Calculations on Rh(CH₂CHCH₂)₃* → Rh(CH₂CHCH₂)₂(CH₂CHCH)* + H* on Rh(211) precovered with 7.9 O/nm² (A = 1.78 nm²) with RPBE//rev-vdW-DF2 (remark: the reactant is unbound in this method, so this means little) yield an activation barrier from the adsorbed reactant of 0.49 eV.

With rev-vdW-DF2, we obtain for the surface reaction HCOOH_ads → CHOH_ads + O_ads on Ru(0001) with 4.9 × 10¹⁴ cm⁻² of preadsorbed C₂H₅ (A = 1.02 nm²) (remark: this method missed its lab check on clean surfaces' barriers; the layer has a lower arrangement that the search missed; the barrier may be too high, as the path starts above the reactants' lowest state; the search may have missed a lower arrangement of the layer) an activation barrier from the adsorbed reactant of 1.13 eV, an energy of the transition state relative to the gas-phase reactant of 0.44 eV and an energy of the transition state less that on the clean surface, both relative to the gas of 0.70 eV.

Calculations on the surface reaction OCHCH₂CO_ads → OCCH₂CO_ads + H_ads on single-crystal Ir(100) with r2SCAN+rVV10//rev-vdW-DF2 (remark: the same calculation in rev-vdW-DF2 missed its lab check) yield an activation barrier from the adsorbed reactant of 0.29 eV.

With r2SCAN+rVV10//rev-vdW-DF2, we obtain for the reaction SiBr2Cl* → SiBrCl* + Br* on Si/Ti-terminated C54-TiSi2(131) (axes a < b < c) (remark: the same calculation in rev-vdW-DF2 missed its lab check; the saddle is mainly another motion than the bond's breaking; further bonds break past the saddle) an activation barrier from the adsorbed reactant of 0.45 eV.

With rev-vdW-DF2, we obtain for F elimination from adsorbed SiH₃F to adsorbed SiH₃ on Si-terminated ZrSi₂(021) (lattice axes c < a < b) (remark: this method missed its lab check; DFT didn't follow the whole path) an activation barrier from the adsorbed reactant of 0.48 eV and an energy of the transition state relative to the gas-phase reactant of -0.01 eV.

With optB88-vdW//rev-vdW-DF2, we obtain for the reaction SiHCl3* → SiCl3* + H* on Si-terminated CoSi2(111) precovered with 2.7 Me-amd per nm² (1.49 nm² cell, Me-amd: N,N'-dimethylacetamidinate) (remark: the same calculation in rev-vdW-DF2 missed its lab check on clean surfaces' barriers; the layer has a lower arrangement that the search missed; the barrier may be too low, as DFT didn't follow the whole path) an activation barrier from the adsorbed reactant of 0.43 eV and an energy of the transition state relative to the gas-phase reactant of -0.16 eV.

Calculations on the reaction Mo(PhMe)2* → Mo(cyclo[C(CH2)CHCHCHCHCH])(PhMe)* + H* on Mo(110) precovered with 1.1 PhMe per nm² (1.75 nm² cell) with RPBE//rev-vdW-DF2 (remark: the barrier may be far too high, as the path may not begin at the reactant's lowest pose; the reactant is unbound in this method, so this means little) yield an activation barrier from the adsorbed reactant of 0.55 eV.

With rev-vdW-DF2, we obtain for the reaction TiF₄* → TiF₃* + F* on Al-terminated Al₃Ti(110) precovered with 3.6 CH₃CH(CH₂)CH₃ per nm² (A = 1.4 nm²) (remark: this method missed its lab check on clean surfaces' barriers; the saddle has no imaginary mode on a rigid slab; the layer rearranges into a higher form than its reference, and a lower one may exist) an activation barrier from the adsorbed reactant of 0.84 eV, an energy of the transition state relative to the gas-phase reactant of -0.61 eV and an energy of the transition state less that on the clean surface, both relative to the gas of 0.71 eV.

Calculations on the reaction CH3CH* → CH3C* + H* on Al-terminated Ni2Al3(10-11) with optB88-vdW//rev-vdW-DF2 (remark: the same calculation in rev-vdW-DF2 missed its lab check) yield an activation barrier from the adsorbed reactant of 1.40 eV.

Calculations on the reaction Ti(CH3)2Cp2* → Ti(CH3)Cp2* + CH3* on Si/Ti-terminated Ti5Si3(0001) with RPBE//rev-vdW-DF2 (remark: the program warned about an electronic state) yield an activation barrier from the adsorbed reactant of 1.16 eV and an energy of the transition state relative to the gas-phase reactant of 1.01 eV.

With optB88-vdW//rev-vdW-DF2, we obtain for the reaction Ni(dmap)2* → Ni(dmap)* + dmap* on Al/Ni-terminated NiAl(110) precovered with 12.2 Al per nm² (1.64 nm² cell, dmap: 1-dimethylamino-2-propoxide) (remark: the same calculation in rev-vdW-DF2 missed its lab check on clean surfaces' barriers; the saddle is mainly another motion than the bond's breaking; DFT didn't follow the whole path; further bonds break past the saddle) an activation barrier from the adsorbed reactant of 0.11 eV and an energy of the transition state relative to the gas-phase reactant of -2.45 eV.

With RPBE//rev-vdW-DF2, we obtain for the reaction Cu(P(CH3)3)(acac)* → Cu(CH3C(O)CHC(CH2)O)(P(CH3)3)* + H* on Al-terminated θ-CuAl2(001) precovered with 2.7 CH3CH(CH2)CH3 per nm² (1.83 nm² cell, acac: acetylacetonate) (remark: the surface itself rearranges; a bond is so stretched that an adsorbate may be little more than its pieces; the layer rearranges into a higher form than its reference, and a lower one may exist; an adsorbed state may be short-lived; it may split as it lands; the search may have missed a lower arrangement of the layer) an activation barrier from the adsorbed reactant of 1.82 eV.

Calculations on the reaction Si2H6* → SiH3SiH2* + H* on Ni/Si-terminated NiSi(111) precovered with 0.6 iPr-dad per nm² (1.54 nm² cell, iPr-dad: 1,4-diisopropyl-1,4-diazabutadiene) with optB88-vdW//rev-vdW-DF2 (remark: the same calculation in rev-vdW-DF2 missed its lab check on clean surfaces' barriers; an adsorbed state may be short-lived) yield an activation barrier from the adsorbed reactant of 0.06 eV.

Calculations on the reaction Hf(CH3)Cp2* → HfCp2* + CH3* on Si-terminated HfSi(210) (axes b < c < a) with r2SCAN+rVV10//rev-vdW-DF2 (remark: the same calculation in rev-vdW-DF2 missed its lab check) yield an activation barrier from the adsorbed reactant of 1.09 eV.

With optB88-vdW//rev-vdW-DF2, we obtain for the reaction SiH₂Cl₂* → SiH₂Cl* + Cl* on Ru/Si-terminated CsCl-type RuSi(110) precovered with 12.3 O per nm² (A = 0.97 nm²) (remark: the same calculation in rev-vdW-DF2 missed its lab check on clean surfaces' barriers; the surface itself rearranges; it may split as it lands; the layer has a lower arrangement that the search missed; the layer rearranges into a higher form than its reference, and a lower one may exist; the search may have missed a lower arrangement of the layer; may include a further rebuilding of the surface; only an estimate, as no saddle converged) an activation barrier from the adsorbed reactant of 2.23 eV.

Calculations on CH₂CHCHN(CH₂)CH₂* dissociation to CH₂NCH₂* and CH₂CHCH* on the Si-terminated NiSi₂(111) surface at a precoverage of 7.8 O nm⁻² (A = 1.15 nm²) with RPBE//rev-vdW-DF2 (remark: the surface itself rearranges; the layer rearranges into a lower form than its reference; an adsorbed state may be short-lived; the layer has a lower arrangement that the search missed; counts from the reactant's rearranged layer; the search may have missed a lower arrangement of the layer; may include a further rebuilding of the surface) yield an activation barrier from the adsorbed reactant of 1.72 eV.